First-principles data

MnTe$_2$ (#205); HSE06; net magnetic moment μ 0.34 Bohr magnetons per atom